We ran transition-state theory on ωB97M-V//r²SCAN+rVV10 on the reaction Ge-H* + Si2H6 → Ge-SiH2(SiH3)* + H2 on Ge(100)-(2×1) with H-Ge-Ge-H surface dimers (one H per dimer atom) (1.28 nm² surface unit cell, gas-phase pressure of 10 Pa) (remark: not checked against measurements; other bonds change too) and found that its log10 k_des (k_des in s⁻¹) for the gaseous product at 250 °C is 12.6. We ran transition-state theory on optB88-vdW//r²SCAN+rVV10 on (cyclopentadienyl)tris(dimethylamido)hafnium adsorbed on a full inhibitor layer of butyl(dimethylamino)dimethylsilane (bound by SiMe2(nBu)(NMe2) → SiC8H20N* + ½ H2; 1.9 per nm²), less one molecule per cell, on bare Ru(0001) surface (1.57 nm² supercell) (remark: not checked against measurements; with estimated vibrations) and found that its Arrhenius desorption activation energy of the intact molecule at 250 °C is 1.85 eV, its log10[k_des,mol (s⁻¹)] at 150 °C is 1.8, its log10[k_des,mol (s⁻¹)] at 250 °C is 6.0 and its log10[k_des,mol (s⁻¹)] at 350 °C is 8.9. When the reaction Ir(MeCp)(chd) → C12H14Ir* + H* (by C-H scission; Ir(MeCp)(chd) = (1,3-cyclohexadiene)(methylcyclopentadienyl)iridium) on bare Cu(111) (0.88 nm² cell) is calculated with r²SCAN+rVV10, the Bader atomic charge of the Cu atom taking part in the reaction, at the transition state is 0.18 e, the Bader atomic charge of the C atom taking part in the reaction, at the transition state is -0.29 e and the Bader atomic charge of the H atom taking part in the reaction, at the transition state is -0.08 e. We ran r²SCAN+rVV10 on HfCl4 adsorbed on a full inhibitor layer of 3-hexyne (bound by hexyne + H* → C6H11*; 2.8 per nm²) on Cu2O(100) with 5.6 bridging OH per nm² (a model of copper's native oxide) (1.43 nm² cell) (remark: not checked against measurements; includes a rearrangement of the surface; it binds more strongly between the inhibitors) and found that its adsorption energy for molecular (undissociated) adsorption, negative if favorable is -1.50 eV. We ran optB88-vdW//r²SCAN+rVV10 on the reaction Ru(acac)3 → C15H20O6Ru* + H* (by C-H scission; Ru(acac)3 = tris(acetylacetonato)ruthenium) on bare Pt(111) surface (1.67 nm² supercell) (remark: r2SCAN+rVV10 missed its lab check on barriers; its electronic state is in doubt; the adsorbed molecule has a nearly broken bond) and found that its barrier height measured from the adsorbed state is 1.42 eV. We ran transition-state theory on ωB97M-V//r²SCAN+rVV10 on the reaction O-H* + AlHMe2 → O-AlHMe* + CH4 (AlHMe2 = hydridodimethylaluminium) on OH-terminated amorphous SiO2 (4.1 OH nm⁻²) (1.45 nm² surface unit cell, gas-phase pressure of 10 Pa) (remark: r2SCAN+rVV10 missed its lab check on sticking probabilities; one patch of a glass that a learned potential made; the slab has a lower form) and found that its Arrhenius parameter Ea for the rate constant from the adsorbed state at 250 °C is 0.42 eV, its base-10 logarithm of the unimolecular rate constant from the adsorbed state in s⁻¹ at 250 °C is 8.4, its log10 kr (reverse reaction, kr in s⁻¹) at 250 °C is -1.1 and its log10 of the reaction probability per impingement at T = 250 °C is 0.0. When the reaction N-H* + Hf(NMe2)4 → N-Hf(NMe2)3* + HNMe2 (Hf(NMe2)4 = tetrakis(dimethylamido)hafnium) at a full inhibitor layer of benzoic acid (bound by PhCOOH + NH2* → C7H5O2* + NH3; 4.3 per nm²), less one molecule per cell, on amorphous Si3N4 surface with 4.3 NH2 nm⁻² and 4.3 NH nm⁻² (1.16 nm² supercell) is calculated with HSE06-D3(BJ)//r²SCAN+rVV10 (remark: not checked against measurements; its edge-sharing tetrahedra may be unusually reactive; one patch of a glass that a learned potential made; the slab has a lower form), the energy change of reaction from isolated reactants to adsorbed products is 2.59 eV and the reaction energy from the separated reactants to the separated products is 0.85 eV. We ran transition-state theory on optB88-vdW//r²SCAN+rVV10 on the reaction Rh(acac)3 → Rh(acac)2* + acac* (Rh(acac)3 = tris(acetylacetonato)rhodium) on bare TiN(100) (1.78 nm² cell, gas at 10 Pa) (remark: r2SCAN+rVV10 missed its lab check on sticking probabilities; a higher saddle may lie on the way; crowded by its periodic images; the adsorbed molecule has a nearly broken bond) and found that its Arrhenius parameter Ea for the rate constant from the adsorbed state at 250 °C is 0.76 eV, its base-10 logarithm of the unimolecular rate constant from the adsorbed state in s⁻¹ at 250 °C is 4.4 and its log10 of the forward turnover frequency in s⁻¹ at 250 °C, neglecting the reverse reaction is 3.9. When the reaction Ru(dmbd)(CO)3 → Ru(dmbd)(CO)2* + CO* (Ru(dmbd)(CO)3 = tricarbonyl(2,3-dimethylbutadiene)ruthenium) on bare WC(0001) with W termination (0.88 nm² surface unit cell, gas-phase pressure of 10 Pa) is calculated with transition-state theory on optB88-vdW//r²SCAN+rVV10 (remark: r2SCAN+rVV10 missed its lab check on sticking probabilities; a lower path may exist; other bonds change too), the base-10 logarithm of the unimolecular rate constant from the adsorbed state in s⁻¹ at 250 °C is 6.7. We ran transition-state theory on r²SCAN+rVV10 on the reaction SiH(NMe2)3 → Si(NMe2)3* + H* (SiH(NMe2)3 = tris(dimethylamino)silane) at a full inhibitor layer of butanethiol (bound by BuSH → C4H9S* + ½ H2; 6.1 per nm²), less one molecule per cell, on bare W(110) surface (1.48 nm² surface unit cell, gas-phase pressure of 10 Pa) (remark: not checked against measurements; from a constrained structure, not a true saddle; the inhibitors move aside, over an unknown barrier; the reference layer relaxed to a lower form; with estimated vibrations) and found that its Arrhenius parameter Ea for the rate constant from the adsorbed state at 250 °C is 3.85 eV, its log10(ν / s⁻¹) of the reaction out of the adsorbed state at 250 °C is 10.3, its base-10 logarithm of the unimolecular rate constant from the adsorbed state in s⁻¹ at 250 °C is -26.8 and its log10 of the reaction probability per impingement at T = 250 °C is -41.1. When the reaction Si-H* + MoCl5 → Si-MoCl4* + HCl on H-terminated Si(110) (one H per top-layer Si atom) (1.25 nm² surface unit cell, gas-phase pressure of 10 Pa) is calculated with transition-state theory on r²SCAN+rVV10 (remark: not checked against measurements), the Arrhenius desorption energy E_des of the gaseous product, T = 250 °C is 0.10 eV, the log10(A_des / s⁻¹) for the gaseous product at 250 °C is 13.8 and the log10 k_des (k_des in s⁻¹) for the gaseous product at 250 °C is 12.8. We ran r²SCAN+rVV10 on the reaction O-[C3H9Si]* + Hf(NMe2)4 → O-Hf(NMe2)3* + [C3H9Si]NMe2 (Hf(NMe2)4 = tetrakis(dimethylamido)hafnium) at a full inhibitor layer of (dimethylamino)trimethylsilane (bound by SiMe3(NMe2) + H* → SiC3H9* + C2H7N; 2.8 per nm²), less one molecule per cell, on hydroxylated (0001) face of hexagonal wurtzite ZnO with OH in bridging positions at 5.6 groups per nm² (1.44 nm² supercell) (remark: an unconfirmed saddle; the polar slab has an unscreened field) and found that its Bader atomic charge of the O atom taking part in the reaction, at the transition state is -1.37 e, its Bader atomic charge of the Si atom taking part in the reaction, at the transition state is 2.99 e, its Bader atomic charge of the Hf atom taking part in the reaction, at the transition state is 2.59 e and its Bader atomic charge of the N atom taking part in the reaction, at the transition state is -1.43 e. We ran HSE06-D3(BJ)//r²SCAN+rVV10 on tetrakis(dimethylamido)hafnium adsorbed on a full inhibitor layer of (dimethylamino)trimethylsilane (bound by SiMe3(NMe2) + H* → SiC3H9* + C2H7N; 3.1 per nm²) on hydroxylated monoclinic HfO2(-111), with 2.3 terminal OH and 2.3 bridging OH per nm² (1.31 nm² cell) (remark: not checked against measurements) and found that its adsorption energy for molecular (undissociated) adsorption, negative if favorable is -0.75 eV. We ran transition-state theory on rev-vdW-DF2//r²SCAN+rVV10 on HfCl4 adsorbed on a full inhibitor layer of (dimethylamino)trimethylsilane (bound by SiMe3(NMe2) → SiC5H14N* + ½ H2; 1.9 per nm²), less one molecule per cell, on bare Ir(111) surface (1.59 nm² surface unit cell, gas-phase pressure of 10 Pa) (remark: not checked against measurements; with estimated vibrations) and found that its lg θeq for molecular adsorption at 250 °C, with no reactions considered is 0.0. We ran optB88-vdW//r²SCAN+rVV10 on the reaction MoO2Cl2 → MoO2Cl2* (between the inhibitors) at a full inhibitor layer of butanethiol (bound by BuSH → C4H9S* + H*; 4.4 per nm²), less one molecule per cell, on clean NiSi(010) facet (space group No. 62 in the Pnma setting, shortest lattice vector b) (1.13 nm² supercell) (remark: not checked against measurements; other bonds change too; the reference layer relaxed to a lower form; the slab has a lower form) and found that its energy change of reaction from isolated reactants to adsorbed products is -2.13 eV. We ran transition-state theory on optB88-vdW//r²SCAN+rVV10 on the reaction InCp → In* + C5H5* (InCp = (cyclopentadienyl)indium) at a full inhibitor layer of butanethiol (bound by BuSH → C4H9S* + ½ H2; 5.9 per nm²) on bare Mo(110) surface (1.54 nm² surface unit cell, gas-phase pressure of 10 Pa) (remark: not checked against measurements; a higher saddle may lie on the way; from a constrained structure, not a true saddle; other bonds change too; the inhibitors move aside, over an unknown barrier; the top may be a constrained point on the way into the layer; with estimated vibrations) and found that its base-10 logarithm of the unimolecular rate constant from the adsorbed state in s⁻¹ at 250 °C is -13.7. When the reaction Si-H* + RuO4 → Si-(RuO4·H)* on H-terminated Si0.5Ge0.5(100)-(2×1) (one H per dimer atom) (1.22 nm² supercell) is calculated with rev-vdW-DF2//r²SCAN+rVV10 (remark: r2SCAN+rVV10 missed its lab check on barriers; a lower, reacted state exists; one random arrangement of the alloy), the barrier height measured from the adsorbed state is 0.04 eV. When the reaction O-H* + Hf(NMe2)4 → O-Hf(NMe2)3* + HNMe2 (Hf(NMe2)4 = tetrakis(dimethylamido)hafnium) at a full inhibitor layer of 3-hexyne (bound by hexyne + H* → C6H11*; 2.8 per nm²) on native oxide of Co metal (wurtzite CoO(0001) model, 5.7 bridging OH groups per nm²) (1.40 nm² supercell) is calculated with r²SCAN+rVV10 (remark: not checked against measurements; from a constrained structure, not a true saddle), the transition-state energy relative to the separated reactants is 3.45 eV and the barrier height measured from the adsorbed state is 4.06 eV. When MoCl5 adsorbed on a full inhibitor layer of bis(dimethylamino)dimethylsilane (bound by SiMe2(NMe2)2 → SiC4H12N* + C2H6N*; 1.3 per nm²) on bare c-TaN(100) (distorted) (1.54 nm² supercell) is calculated with transition-state theory on optB88-vdW//r²SCAN+rVV10 (remark: not checked against measurements; its electronic state is in doubt; the ideal slab's distortion is peculiar to this cell; with estimated vibrations), the Arrhenius desorption activation energy of the intact molecule at 400 °C is 5.29 eV, the log10[k_des,mol (s⁻¹)] at 250 °C is -31.4, the log10[k_des,mol (s⁻¹)] at 400 °C is -20.0 and the log10[k_des,mol (s⁻¹)] at 550 °C is -12.8. We ran r²SCAN+rVV10 on bis(ethylcyclopentadienyl)ruthenium adsorbed on a full inhibitor layer of bis(dimethylamino)dimethylsilane (bound by SiMe2(NMe2)2 + H* → SiC4H12N* + C2H7N; 1.9 per nm²), less one molecule per cell, on disordered RuO2/Ru(0001) with 3.8 OH nm⁻², a stand-in for ruthenium's native oxide (1.57 nm² supercell) (remark: not checked against measurements; its electronic state is in doubt; one patch of a glass that a learned potential made) and found that its adsorption energy for molecular (undissociated) adsorption, negative if favorable is -0.87 eV. When the reaction O-[C5H13O2Si]* + MoCl5 → O-MoCl4* + [C5H13O2Si]Cl at a full inhibitor layer of trimethoxy(propyl)silane (bound by Si(nPr)(OMe)3 + H* → SiC5H13O2* + CH4O; 1.6 per nm²), less one molecule per cell, on OH-terminated amorphous Ta2O5 (4.7 OH nm⁻²) (1.27 nm² supercell) is calculated with r²SCAN+rVV10 (remark: not checked against measurements; one patch of a glass that a learned potential made; other bonds change too; the slab has a lower form), the energy change of reaction from isolated reactants to adsorbed products is -0.97 eV and the reaction energy from the separated reactants to the separated products is -0.04 eV. We ran transition-state theory on rev-vdW-DF2//r²SCAN+rVV10 (no better than guessing on published processes) on the initial uptake of tetrakis(dimethylamido)hafnium with no inhibitor on bare W(110) vs. amorphous HfO2 with 6.7 F per nm² (precursor pressure of 10 Pa) (remark: this method missed its lab check on sticking probabilities; first steps on ideal surfaces, not a film's selectivity; one patch of a glass that a learned potential made; the limits are for a further step that takes 1 s or no time; the slab has a lower form; this approach missed its lab check on selectivity; uptake on W(110) may be too high; uptake on fluorinated HfO2 may be too high) and found that its log10(r_W(110) / rF-HfO2), lower limit, at 350 °C is 0.0 and its upper limit of the uptake-rate contrast in decades, W(110) over fluorinated HfO2, at 350 °C is 3.3. When the reaction O-H* + HfCl4 → O-HfCl3* + HCl at a full inhibitor layer of (dimethylamino)trimethylsilane (bound by SiMe3(NMe2) + H* → SiC3H9* + C2H7N; 3.0 per nm²) on hydroxylated monoclinic ZrO2(-111), with 4.5 bridging OH per nm² (1.33 nm² cell) is calculated with rev-vdW-DF2//r²SCAN+rVV10 (remark: not checked against measurements; from a constrained structure, not a true saddle; the top may be a constrained point on the way into the layer), the transition-state energy relative to the separated reactants is 1.27 eV and the transition-state energy difference between the inhibited and uninhibited surfaces (inhibited − uninhibited, each at its best site) is 3.22 eV. When the reaction Hf(NMe2)4 → C8H23HfN4* + H* (by C-H scission; Hf(NMe2)4 = tetrakis(dimethylamido)hafnium) at a full inhibitor layer of ethanol (bound by EtOH → C2H5O* + H*; 5.1 per nm²), less one molecule per cell, on bare C54-TiSi2(001) (1.57 nm² cell) is calculated with r²SCAN+rVV10 (remark: the inhibitors move aside, over an unknown barrier; the slab has a lower form), the reacting C-H distance at the transition state is 2.26 Å, the reacting H-Ti distance at the transition state is 1.81 Å and the reacting C-Si distance at the transition state is 4.16 Å. We ran r²SCAN+rVV10 on the reaction Mo(CO)6 → Mo(CO)5* + CO on rutile SnO2(110) bearing 4.7 on-top (terminal) OH and 4.7 bridging OH per square nanometre (1.29 nm² supercell) (remark: sensitive to the slab's thickness) and found that its Bader atomic charge of the O atom taking part in the reaction, at the transition state is -1.26 e, its Bader atomic charge of the Mo atom taking part in the reaction, at the transition state is 1.47 e and its Bader atomic charge of the C atom taking part in the reaction, at the transition state is 1.11 e. We ran transition-state theory on optB88-vdW//r²SCAN+rVV10 (no better than guessing on published processes) on the initial uptake of HfCl4 with no inhibitor on bare Cu(111) versus aminated monoclinic HfO2(001), with 3.8 bridging NH2 and 3.8 bridging OH per nm² (precursor at 10 Pa) (remark: r2SCAN+rVV10 missed its lab check on sticking probabilities; first steps on ideal surfaces, not a film's selectivity; the limits are for a further step that takes 1 s or no time; the slab has a lower form; this approach missed its lab check on selectivity; uptake on nitrided HfO2 may be too high) and found that its lower limit of log10 of the uptake rate on Cu(111) over that on nitrided HfO2 (150 °C) is -8.1, its lower limit of log10 of the uptake rate on Cu(111) over that on nitrided HfO2 (250 °C) is -9.6, its lower limit of log10 of the uptake rate on Cu(111) over that on nitrided HfO2 (350 °C) is -10.6, its upper limit of log10 of the uptake rate on Cu(111) over that on nitrided HfO2 (150 °C) is 0.0, its upper limit of log10 of the uptake rate on Cu(111) over that on nitrided HfO2 (250 °C) is 0.0 and its upper limit of log10 of the uptake rate on Cu(111) over that on nitrided HfO2 (350 °C) is 0.0. When the reaction N-H* + Ru(EtCp)2 → N-Ru(EtCp)* + EtCpH (Ru(EtCp)2 = bis(ethylcyclopentadienyl)ruthenium) at a full inhibitor layer of (dimethylamino)trimethylsilane (bound by SiMe3(NMe2) + H* → SiC3H9* + C2H7N; 2.5 per nm²), less one molecule per cell, on amorphous Si2N2O surface model with NH2, OH and NH groups at respective areal densities of 1.7, 3.4 and 3.4 nm⁻² (1.18 nm² supercell) is calculated with HSE06-D3(BJ)//r²SCAN+rVV10 (remark: not checked against measurements; its edge-sharing tetrahedra may be unusually reactive; one patch of a glass that a learned potential made; the slab has a lower form), the transition-state energy relative to the separated reactants is 2.25 eV, the barrier height measured from the adsorbed state is 3.06 eV, the transition-state energy difference between the inhibited and uninhibited surfaces (inhibited − uninhibited, each at its best site) is 0.85 eV, the energy change of reaction from isolated reactants to adsorbed products is 1.85 eV and the reaction energy from the separated reactants to the separated products is 2.54 eV. We ran ωB97M-V//r²SCAN+rVV10 on the reaction Ru(tmm)(CO)3 → Ru(tmm)(CO)2* + CO (Ru(tmm)(CO)3 = tricarbonyl(trimethylenemethane)ruthenium) at a full inhibitor layer of (dimethylamino)trimethylsilane (bound by SiMe3(NMe2) → SiC4H12N* + CH3*; 0.9 per nm²) on bare amorphous Al2O3 surface (1.11 nm² supercell) (remark: not checked against measurements; one patch of a glass that a learned potential made) and found that its energy change of reaction from isolated reactants to adsorbed products is 0.22 eV. When the reaction O-[C4H12NSi]* + MoO2Cl2 → O-MoOCl2(O[C4H12NSi])* at a full inhibitor layer of bis(dimethylamino)dimethylsilane (bound by SiMe2(NMe2)2 + H* → SiC4H12N* + C2H7N; 2.0 per nm²) on a-MoO3 with 4.1 OH/nm² (Mo native oxide model) (1.46 nm² supercell) is calculated with optB88-vdW//r²SCAN+rVV10 (remark: not checked against measurements; one patch of a glass that a learned potential made), the transition-state energy relative to the separated reactants is 0.77 eV, the barrier height measured from the adsorbed state is 1.52 eV and the energy change of reaction from isolated reactants to adsorbed products is -0.60 eV. We ran transition-state theory on HSE06-D3(BJ)//r²SCAN+rVV10 on H2 adsorbed on amorphous TiO2 with 4.1 OH per nm², carrying the product of O-H* + Ru(acac)3 → O-Ru(acac)2* + Hacac (1.46 nm² surface unit cell, gas-phase pressure of 10 Pa) (remark: not checked against measurements; one patch of a glass that a learned potential made; the precursor's own reaction is doubtful) and found that its lg θeq for molecular adsorption at 250 °C, with no reactions considered is -8.3.